Relaxed structures from a DFT study of the aqueous cleavage of the Si-C bond of Si(OH)-CH2 at a corner of the cage Si4(CH2)6, whose other corners bear H (a cluster model of SiC) by OH⁻; 3 further explicit waters

They can include metastable forms and fragments. Learned potentials proposed many of the starting structures.

The reactants' complex (6 C, 23 H, 5 O and 4 Si atoms, charge -1, singlet), relaxed in B3LYP-D4 in a continuum of water:
38
pbc="F F F"
O 1.679 -0.413 -1.153
Si 0.436 0.06 -0.219
C 0.777 1.716 0.622
Si -0.637 2.285 1.711
C -0.95 0.982 3.029
Si -1.357 -0.677 2.245
C -2.892 -0.472 1.181
Si -2.607 0.809 -0.165
C -2.183 2.447 0.655
C -1.155 0.265 -1.215
C 0.072 -1.191 1.148
O 3.656 1.284 -1.521
O 1.17 -1.11 -3.616
O 2.939 -2.601 -0.497
O 2.31 -3.609 -3.038
H 2.438 -3.006 0.226
H 0.973 2.479 -0.153
H 1.697 1.627 1.23
H -0.318 3.597 2.355
H -1.784 1.302 3.678
H -0.055 0.88 3.667
H -1.605 -1.698 3.31
H -3.153 -1.441 0.718
H -3.746 -0.167 1.812
H -3.841 0.959 -0.997
H -3.03 2.78 1.281
H -2.022 3.217 -0.121
H -0.983 1.006 -2.017
H -1.398 -0.695 -1.706
H -0.152 -2.17 0.687
H 0.98 -1.322 1.766
H 1.867 -2.787 -3.349
H 0.207 -1.124 -3.709
H 1.333 -0.809 -2.66
H 2.441 -1.741 -0.707
H 2.887 0.649 -1.364
H 2.571 -3.377 -2.117
H 3.434 2.066 -0.996

The products' complex (6 C, 23 H, 5 O and 4 Si atoms, charge -1, singlet), relaxed in B3LYP-D4 in a continuum of water:
38
pbc="F F F"
O 0.28 0.711 -3.008
Si 0.589 0.598 -1.351
C 0.586 -1.244 -1.012
Si 0.434 -1.713 0.808
C 0.453 -0.172 1.883
Si -0.947 0.984 1.395
C -2.559 0.081 1.733
Si -2.746 -1.599 0.91
C -1.18 -2.611 1.147
C -3.194 -1.434 -0.901
C -0.799 1.458 -0.423
O 2.008 1.268 -0.981
O 2.24 3.077 0.908
O 3.349 2.526 -2.865
O 3.941 -0.235 -0.017
H 0.24 1.609 -3.368
H 1.524 -1.66 -1.419
H -0.238 -1.722 -1.569
H 1.573 -2.605 1.183
H 0.331 -0.465 2.941
H 1.423 0.344 1.791
H -0.9 2.218 2.238
H -3.416 0.719 1.453
H -2.621 -0.076 2.826
H -3.876 -2.323 1.573
H -1.242 -3.525 0.529
H -1.153 -2.94 2.203
H -4.136 -0.872 -1.015
H -2.416 -0.907 -1.473
H -0.631 2.546 -0.504
H -1.762 1.25 -0.919
H 3.773 -1.136 -0.328
H 2.126 2.377 0.192
H 2.175 2.587 1.739
H 2.837 2.047 -2.141
H 4.085 2.954 -2.405
H 3.185 0.311 -0.398
H -3.333 -2.429 -1.356

An intermediate (6 C, 23 H, 5 O and 4 Si atoms, charge -1, singlet), relaxed in B3LYP-D4 in a continuum of water:
38
pbc="F F F"
O -1.455 -1.761 -1.517
Si -0.647 -0.556 -0.553
C 1.246 -0.542 -0.327
Si 1.811 0.393 1.192
C 1.387 -0.626 2.71
Si -0.473 -0.902 2.74
C -1.28 0.778 2.993
Si -0.936 1.841 1.485
C 0.927 2.048 1.322
C -1.647 0.978 -0.015
C -1.017 -1.611 1.108
O -0.327 0.266 -2.293
O 1.468 -0.715 -3.946
O 0.175 -3.124 -3.281
O 0.762 2.68 -2.363
H -1.856 -2.435 -0.949
H 1.585 -1.586 -0.2
H 1.767 -0.138 -1.208
H 3.289 0.632 1.126
H 1.913 -1.596 2.658
H 1.713 -0.114 3.632
H -0.825 -1.799 3.892
H -0.889 1.255 3.908
H -2.372 0.66 3.115
H -1.566 3.192 1.649
H 1.307 2.592 2.205
H 1.16 2.661 0.435
H -1.764 1.707 -0.832
H -2.661 0.642 0.27
H -0.544 -2.606 0.996
H -2.109 -1.792 1.169
H -1.161 0.366 -2.773
H 0.777 -0.317 -3.324
H 1.234 -0.387 -4.827
H -0.432 -2.67 -2.648
H 0.717 -2.38 -3.625
H 0.337 1.773 -2.288
H 0.382 3.191 -1.634
